First-principles data

formula  symmetry  case  theory  remark  specific surface energy [J m⁻²]  experimental value
Rb2PtI6  Fm-3m  (111) surface, 6.4 Å film  PET-OMAD-S (machine-learned potential)  -  0.05  -
hexagonal Ni$_{3}$Sn  -  (0001)-oriented surface, 6.3 Å thick layer  PBEsol  -  1.69  -
α-quartz SiO2  P3121  (0001) surface, 16.4 Å film  SCAN  doubtful: it includes the strain energy of another functional's geometry  2.60  SiO2 (quartz, P3121): mean surface energy = 0.78 J/m² (powder)
InSe  Pnnm  (010) surface, 16.7 Å film  PBE  -  0.58  -
In3PAs2  I-4m2  (100) surface, 8.5 Å film  PBEsol+D3(BJ)  doubtful: it includes the strain energy of another functional's geometry  0.82  -
NiTi$_{2}$  No. 225  (111)-oriented surface, 10.1 Å thick layer  PBEsol  doubtful: it includes the strain energy of another functional's geometry  1.62  -
HgZnS2  P63mc  (10-10) surface, 10.2 Å film  PBEsol  -  0.35  -
Pb$_{3}$S$_{2}$Se  No. 164  (10$\bar{1}$0)-oriented surface, 14.6 Å thick layer  RPBE  doubtful: it includes the strain energy of another functional's geometry  0.25  -
Sc2AlN3  P-3m1  (10-10) surface, 10.8 Å film  r2SCAN  doubtful: it includes the strain energy of another functional's geometry  3.22  -
TiO$_{2}$(B)  -  (001)-oriented surface, 12.5 Å thick layer  PBEsol  -  0.55  TiO2 (rutile, P42/mnm): mean surface energy = 2.2 J/m² (calorimetry)
VMoN$_{2}$  No. 164  (10$\bar{1}$0)-oriented surface, 7.2 Å thick layer  PBEsol  -  2.42  -
Cu3Al  Pmmn  (100) surface, 4.2 Å film  PET-OMat-S (machine-learned potential)  -  1.33  -
C54-TiSi$_{2}$  -  (001)-oriented surface, 8.6 Å thick layer  PBEsol  doubtful: it includes the strain energy of another functional's geometry  2.24  -
Ni3Sn2Bi2  C2/m  (001) surface, 5.2 Å film  LDA  -  0.77  -
GaAl$_{4}$As$_{3}$Sb$_{2}$  No. 160  (11$\bar{2}$0)-oriented surface, 8.3 Å thick layer  LDA  doubtful: it includes the strain energy of another functional's geometry  0.75  -
Ge$_{3}$C  No. 186  (11$\bar{2}$0)-oriented surface, 9.1 Å thick layer  PBEsol  doubtful: it includes the strain energy of another functional's geometry  0.68  -